Computed values

With r²SCAN with spin–orbit coupling, we obtain for electrons in the conduction band of trigonal Ge$_{3}$N$_{4}$ (P31c) a Seebeck coefficient at 600 K and a carrier concentration of 1e+18 cm⁻³ of -412 uV/K, a Seebeck coefficient at 600 K and a carrier concentration of 1e+19 cm⁻³ of -221 uV/K and a Seebeck coefficient at 600 K and a carrier concentration of 1e+20 cm⁻³ of -75 uV/K. With HSE06 with spin–orbit coupling, we obtain for electrons in the conduction band of marcasite-type OsTe$_{2}$ a Seebeck coefficient at 600 K and a carrier concentration of 1e+18 cm⁻³ of -538 uV/K, a Seebeck coefficient at 600 K and a carrier concentration of 1e+19 cm⁻³ of -342 uV/K, a Seebeck coefficient at 600 K and a carrier concentration of 1e+20 cm⁻³ of -163 uV/K and a Seebeck coefficient at 600 K and a carrier concentration of 1e+21 cm⁻³ of -80 uV/K. With r²SCAN with spin–orbit coupling, we obtain for electrons in the conduction band of monoclinic Ba$_{3}$CaSr$_{2}$Te$_{6}$ (C2/m) a Seebeck coefficient at 600 K and a carrier concentration of 1e+18 cm⁻³ of -577 uV/K, a Seebeck coefficient at 600 K and a carrier concentration of 1e+19 cm⁻³ of -380 uV/K, a Seebeck coefficient at 600 K and a carrier concentration of 1e+20 cm⁻³ of -191 uV/K and a Seebeck coefficient at 600 K and a carrier concentration of 1e+21 cm⁻³ of -57 uV/K. Calculations on electrons in the conduction band of monoclinic As$_{4}$Hf$_{2}$NiPd$_{3}$Zr (Pm) with r²SCAN with spin–orbit coupling (remark: The undoped crystal's own electrons and holes change the coefficient by 10 μV/K or more up to 10²⁰ per cm³ at 300 K, up to 10²¹ at 600 K and up to 10²¹ at 900 K, and the second set's often at heavier doping and lower temperature too. Those values, of which some even have their sign reversed, hang on the overlap, and on giving electrons and holes the same relaxation time. r2SCAN can close a real gap. HSE06 gives these bands no gap) yield a Seebeck coefficient at 600 K and a carrier concentration of 1e+18 cm⁻³ of 2 uV/K, a Seebeck coefficient at 600 K and a carrier concentration of 1e+19 cm⁻³ of 2 uV/K, a Seebeck coefficient at 600 K and a carrier concentration of 1e+20 cm⁻³ of -5 uV/K and a Seebeck coefficient at 600 K and a carrier concentration of 1e+21 cm⁻³ of -47 uV/K. With r²SCAN with spin–orbit coupling, we obtain for electrons in the conduction band of monoclinic Ca$_{2}$Ga$_{2}$GeO$_{7}$ (P2$_{1}$) a Seebeck coefficient at 600 K and a carrier concentration of 1e+18 cm⁻³ of -468 uV/K, a Seebeck coefficient at 600 K and a carrier concentration of 1e+19 cm⁻³ of -273 uV/K and a Seebeck coefficient at 600 K and a carrier concentration of 1e+20 cm⁻³ of -107 uV/K. With r²SCAN with spin–orbit coupling, we obtain for valence-band holes in tetragonal LaOPZn (P4/nmm) (remark: The undoped crystal's own electrons and holes change the coefficient by 10 μV/K or more up to 10¹⁸ per cm³ at 900 K, and the second set's often at heavier doping and lower temperature too. Those values hang on the gap, and on giving electrons and holes the same relaxation time. r2SCAN usually makes a gap too narrow. HSE06 gives these bands a gap of 1.40 eV) a Seebeck coefficient at 600 K and a carrier concentration of 1e+18 cm⁻³ of 644 uV/K, a Seebeck coefficient at 600 K and a carrier concentration of 1e+19 cm⁻³ of 447 uV/K, a Seebeck coefficient at 600 K and a carrier concentration of 1e+20 cm⁻³ of 255 uV/K and a Seebeck coefficient at 600 K and a carrier concentration of 1e+21 cm⁻³ of 84 uV/K. With HSE06 with spin–orbit coupling, we obtain for electrons in LaCuW2O8 (P-1) a Seebeck coefficient at 600 K and a carrier concentration of 1e+18 cm⁻³ of -738 uV/K, a Seebeck coefficient at 600 K and a carrier concentration of 1e+19 cm⁻³ of -540 uV/K, a Seebeck coefficient at 600 K and a carrier concentration of 1e+20 cm⁻³ of -341 uV/K and a Seebeck coefficient at 600 K and a carrier concentration of 1e+21 cm⁻³ of -135 uV/K. With r²SCAN with spin–orbit coupling, we obtain for electrons in the conduction band of tetragonal BeCd$_{4}$Se$_{5}$ (I-4) a Seebeck coefficient at 600 K and a carrier concentration of 1e+18 cm⁻³ of -327 uV/K, a Seebeck coefficient at 600 K and a carrier concentration of 1e+19 cm⁻³ of -149 uV/K and a Seebeck coefficient at 600 K and a carrier concentration of 1e+20 cm⁻³ of -47 uV/K. With HSE06 with spin–orbit coupling, we obtain for electrons in Li4NH (I41/a) a Seebeck coefficient at 600 K and a carrier concentration of 1e+18 cm⁻³ of -502 uV/K, a Seebeck coefficient at 600 K and a carrier concentration of 1e+19 cm⁻³ of -308 uV/K, a Seebeck coefficient at 600 K and a carrier concentration of 1e+20 cm⁻³ of -145 uV/K and a Seebeck coefficient at 600 K and a carrier concentration of 1e+21 cm⁻³ of -117 uV/K. With HSE06 with spin–orbit coupling, we obtain for holes in Nb2Rh2GaSb (I-42d) a Seebeck coefficient at 600 K and a carrier concentration of 1e+18 cm⁻³ of 592 uV/K, a Seebeck coefficient at 600 K and a carrier concentration of 1e+19 cm⁻³ of 395 uV/K, a Seebeck coefficient at 600 K and a carrier concentration of 1e+20 cm⁻³ of 210 uV/K and a Seebeck coefficient at 600 K and a carrier concentration of 1e+21 cm⁻³ of 91 uV/K. Calculations on electrons in the conduction band of rhombohedral Ba$_{2}$LaO$_{6}$Ta (R-3) with r²SCAN with spin–orbit coupling yield a Seebeck coefficient at 600 K and a carrier concentration of 1e+18 cm⁻³ of -736 uV/K, a Seebeck coefficient at 600 K and a carrier concentration of 1e+19 cm⁻³ of -538 uV/K, a Seebeck coefficient at 600 K and a carrier concentration of 1e+20 cm⁻³ of -341 uV/K and a Seebeck coefficient at 600 K and a carrier concentration of 1e+21 cm⁻³ of -151 uV/K. Calculations on valence-band holes in tetragonal CaPtSi$_{3}$ (I4mm) with r²SCAN with spin–orbit coupling (remark: The undoped crystal's own electrons and holes change the coefficient by 10 μV/K or more up to 10²¹ per cm³ at 300 K, up to 10²¹ at 600 K and up to 10²¹ at 900 K, and the second set's often at heavier doping and lower temperature too. Those values, of which some even have their sign reversed, hang on the overlap, and on giving electrons and holes the same relaxation time) yield a Seebeck coefficient at 600 K and a carrier concentration of 1e+18 cm⁻³ of -2 uV/K, a Seebeck coefficient at 600 K and a carrier concentration of 1e+19 cm⁻³ of -2 uV/K, a Seebeck coefficient at 600 K and a carrier concentration of 1e+20 cm⁻³ of -2 uV/K and a Seebeck coefficient at 600 K and a carrier concentration of 1e+21 cm⁻³ of -2 uV/K. With r²SCAN with spin–orbit coupling, we obtain for valence-band holes in trigonal Ba$_{3}$O$_{9}$Sn$_{2}$Ti (P-3m1) a Seebeck coefficient at 600 K and a carrier concentration of 1e+18 cm⁻³ of 801 uV/K, a Seebeck coefficient at 600 K and a carrier concentration of 1e+19 cm⁻³ of 603 uV/K, a Seebeck coefficient at 600 K and a carrier concentration of 1e+20 cm⁻³ of 405 uV/K and a Seebeck coefficient at 600 K and a carrier concentration of 1e+21 cm⁻³ of 207 uV/K. Calculations on electrons in Y4C7 (P21/c) with r²SCAN with spin–orbit coupling (remark: The undoped crystal's own electrons and holes change the coefficient by 10 μV/K or more up to 10¹⁹ per cm³ at 300 K, up to 10¹⁹ at 600 K and up to 10²⁰ at 900 K, and the second set's often at heavier doping and lower temperature too. Those values hang on the gap, and on giving electrons and holes the same relaxation time. r2SCAN usually makes a gap too narrow. HSE06 gives these bands a gap of 0.33 eV) yield a Seebeck coefficient at 600 K and a carrier concentration of 1e+18 cm⁻³ of -49 uV/K, a Seebeck coefficient at 600 K and a carrier concentration of 1e+19 cm⁻³ of -91 uV/K and a Seebeck coefficient at 600 K and a carrier concentration of 1e+20 cm⁻³ of -108 uV/K. With HSE06 with spin–orbit coupling, we obtain for holes in AuCl (I41/amd) a Seebeck coefficient at 600 K and a carrier concentration of 1e+18 cm⁻³ of 533 uV/K, a Seebeck coefficient at 600 K and a carrier concentration of 1e+19 cm⁻³ of 338 uV/K, a Seebeck coefficient at 600 K and a carrier concentration of 1e+20 cm⁻³ of 164 uV/K and a Seebeck coefficient at 600 K and a carrier concentration of 1e+21 cm⁻³ of 66 uV/K. Calculations on valence-band holes in monoclinic CaGa$_{4}$O$_{7}$ (C2/c) with r²SCAN with spin–orbit coupling yield a Seebeck coefficient at 600 K and a carrier concentration of 1e+18 cm⁻³ of 722 uV/K, a Seebeck coefficient at 600 K and a carrier concentration of 1e+19 cm⁻³ of 524 uV/K, a Seebeck coefficient at 600 K and a carrier concentration of 1e+20 cm⁻³ of 324 uV/K and a Seebeck coefficient at 600 K and a carrier concentration of 1e+21 cm⁻³ of 113 uV/K. With HSE06 with spin–orbit coupling, we obtain for electrons in the conduction band of tetragonal GeO$_{4}$Zn$_{2}$ (P4$_{1}$22) a Seebeck coefficient at 600 K and a carrier concentration of 1e+18 cm⁻³ of -419 uV/K, a Seebeck coefficient at 600 K and a carrier concentration of 1e+19 cm⁻³ of -228 uV/K and a Seebeck coefficient at 600 K and a carrier concentration of 1e+20 cm⁻³ of -78 uV/K. Calculations on valence-band holes in monoclinic AgAlO$_{8}$S$_{2}$ (C2/m) with HSE06 with spin–orbit coupling yield a Seebeck coefficient at 600 K and a carrier concentration of 1e+18 cm⁻³ of 790 uV/K, a Seebeck coefficient at 600 K and a carrier concentration of 1e+19 cm⁻³ of 592 uV/K, a Seebeck coefficient at 600 K and a carrier concentration of 1e+20 cm⁻³ of 393 uV/K and a Seebeck coefficient at 600 K and a carrier concentration of 1e+21 cm⁻³ of 192 uV/K. With HSE06 with spin–orbit coupling, we obtain for holes in SiO2 (C2221) a Seebeck coefficient at 600 K and a carrier concentration of 1e+18 cm⁻³ of 771 uV/K, a Seebeck coefficient at 600 K and a carrier concentration of 1e+19 cm⁻³ of 572 uV/K, a Seebeck coefficient at 600 K and a carrier concentration of 1e+20 cm⁻³ of 375 uV/K and a Seebeck coefficient at 600 K and a carrier concentration of 1e+21 cm⁻³ of 184 uV/K. Calculations on electrons in the conduction band of rhombohedral S$_{3}$Sb$_{2}$ (R-3m) with r²SCAN with spin–orbit coupling (remark: The undoped crystal's own electrons and holes change the coefficient by 10 μV/K or more up to 10¹⁸ per cm³ at 600 K and up to 10¹⁹ at 900 K, and the second set's often at heavier doping and lower temperature too. Those values hang on the gap, and on giving electrons and holes the same relaxation time. r2SCAN usually makes a gap too narrow. HSE06 gives these bands a gap of 0.70 eV) yield a Seebeck coefficient at 600 K and a carrier concentration of 1e+18 cm⁻³ of -374 uV/K, a Seebeck coefficient at 600 K and a carrier concentration of 1e+19 cm⁻³ of -270 uV/K and a Seebeck coefficient at 600 K and a carrier concentration of 1e+20 cm⁻³ of -106 uV/K. Calculations on electrons in the conduction band of half-Heusler HfPdSn with HSE06 with spin–orbit coupling yield a Seebeck coefficient at 600 K and a carrier concentration of 1e+18 cm⁻³ of -421 uV/K, a Seebeck coefficient at 600 K and a carrier concentration of 1e+19 cm⁻³ of -410 uV/K, a Seebeck coefficient at 600 K and a carrier concentration of 1e+20 cm⁻³ of -222 uV/K and a Seebeck coefficient at 600 K and a carrier concentration of 1e+21 cm⁻³ of -74 uV/K. Calculations on valence-band holes in rhombohedral AgAlS$_{2}$ (R-3m) with r²SCAN with spin–orbit coupling yield a Seebeck coefficient at 600 K and a carrier concentration of 1e+18 cm⁻³ of 714 uV/K, a Seebeck coefficient at 600 K and a carrier concentration of 1e+19 cm⁻³ of 516 uV/K, a Seebeck coefficient at 600 K and a carrier concentration of 1e+20 cm⁻³ of 319 uV/K and a Seebeck coefficient at 600 K and a carrier concentration of 1e+21 cm⁻³ of 137 uV/K. Calculations on holes in BiMgO2F (P4mm) with HSE06 with spin–orbit coupling yield a Seebeck coefficient at 600 K and a carrier concentration of 1e+18 cm⁻³ of 796 uV/K, a Seebeck coefficient at 600 K and a carrier concentration of 1e+19 cm⁻³ of 598 uV/K, a Seebeck coefficient at 600 K and a carrier concentration of 1e+20 cm⁻³ of 400 uV/K and a Seebeck coefficient at 600 K and a carrier concentration of 1e+21 cm⁻³ of 208 uV/K. With HSE06 with spin–orbit coupling, we obtain for valence-band holes in tetragonal Al$_{2}$BeN$_{4}$Si (I-42m) a Seebeck coefficient at 600 K and a carrier concentration of 1e+18 cm⁻³ of 814 uV/K, a Seebeck coefficient at 600 K and a carrier concentration of 1e+19 cm⁻³ of 616 uV/K, a Seebeck coefficient at 600 K and a carrier concentration of 1e+20 cm⁻³ of 418 uV/K and a Seebeck coefficient at 600 K and a carrier concentration of 1e+21 cm⁻³ of 224 uV/K.